ordered SnSe₀.₅Te₀.₅ in Pmn2₁, orthorhombic, using the Ge₂SeTe cell parameters by HSEsol → theoretical bandgap energy 0.00 eV
B₄BiAsSb₂ in Amm2, orthorhombic by r2SCAN meta-GGA → median energy of optical excitations 4.795 eV
VKN₂ in Fd3̄m, cubic by SG4 → Hill-averaged Poisson ratio 0.367, longitudinal sound velocity vl (polycrystalline) 7.289 km/s, S-wave velocity of the polycrystalline material 3.338 km/s, Debye temperature from elastic constants 433.4 K
Be₃Zn₄S₆Se in R3m, rhombohedral by r2SCAN meta-GGA → volumetric mass density 3.735 g/cm3, mean nearest-neighbor separation 2.217 Å, cell length a 3.687 Å, cell length c 63.45 Å, average Zn-site bond length (4 nearest neighbors) 2.302 Å